Simulation summary

Compound	Symmetry	Case	Functional	Remark	Result
TiSi2O6	C2	+3.6% shear strain between [001] and [010]	HSE06	-	computed lowest direct band-gap energy E_dir 6.157 eV
CoRh5	P-3m1	-	MACE-MPA-0 (machine-learned potential)	-	elastic stiffness coefficient c44 122.2 GPa; isotropic Poisson ratio (VRH) 0.281; aggregate compressional wave velocity VP 6.277 km s⁻¹; speed of sound (shear waves, polycrystal) 3.464 km s⁻¹; Debye temperature from elastic constants 479.0 K
Sn2NaYS4	P2/m	-	LDA	-	atomic volume 22 Å^3/atom
SnTi2PbO6	Amm2	-0.5% uniaxial strain along [100]	HSE06	-	largest Pb–ligand distance in the first coordination shell 2.704 Å; average Poisson strain 0.269 %
Ti3Sc2N4	P-3m1	+2% biaxial strain in the (0001) plane	MACE-MPA-0 (machine-learned potential)	-	atomic volume 12 Å^3/atom
Al5NbTi6	Cmmm	+1.6% biaxial strain in the (010) plane	rMS-RPBEl	-	density of states N(E) averaged over approximately EF ± 0.4 eV 0.829 states/eV per atom
Zn2HgCdTe4	Cm	-	optB86b-vdW	doubtful: the gap is so narrow that the bands may be inverted	conduction-band effective mass 0.03 mₑ
Zr3W2C5	R-3m	-	PBEsol	-	atomic volume 12 Å^3/atom
AlIr2B	Cmcm	on the lattice of Ir2GaB	r2SCAN	-	computed energy gap 0.0 eV
MnCuCo4Sn2	P4/mmm	-0.75% biaxial strain in the (001) plane	r2SCAN	doubtful: it relaxed to a cell whose proportions differ from the given one's by over 8%	density of states N(E) averaged over approximately EF ± 0.4 eV 0.633 states/eV per atom; spin polarisation near the Fermi level -31.64 %; maximum spin magnetic moment on a single atom 3.512 Bohr magnetons; E(ε) − E(0) 0.733 meV/atom; average in-plane stress (σxx + σyy)/2 (tensile > 0) -1.129 GPa
C4H10Cl2N10Zn	C2/c	+1.2% biaxial strain in the (001) plane	HSE06+D3	-	largest Cl–ligand distance in the first coordination shell 2.660 Å; perpendicular strain ε⊥ along the (001) normal -0.678 %
TaW3Se8	Pmm2	+1.6% biaxial strain in the (010) plane, other dimensions held	r2SCAN+D3(BJ)	-	density of states N(E) averaged over approximately EF ± 0.4 eV 0.263 states/eV per atom; E(ε) − E(0) 7.480 meV/atom; average in-plane stress (σxx + σyy)/2 (tensile > 0) 3.549 GPa
Os4Sr2GeP3	Amm2	-	r2SCAN+rVV10	doubtful: it includes the strain energy of another functional's geometry	formation enthalpy -0.6 eV atom⁻¹
Na5AgAs2S8	Pm	+1.5% uniaxial strain along [010]	PBEsol	-	atomic volume 26 Å^3/atom
TiS2	R-3m	-	rev-vdW-DF2	-	density of states N(E) averaged over approximately EF ± 0.2 eV 0.162 states/eV per atom; mean Fermi speed 2.961 10⁵ m/s
Au2BaSiS3Se	P1	-	r2SCAN	-	density 5.972 g/cc; average nearest-neighbour interatomic distance 2.352 Å; lattice parameter a 6.350 Å; lattice parameter c 6.506 Å; average Au-site bond length (5 nearest neighbors) 2.813 Å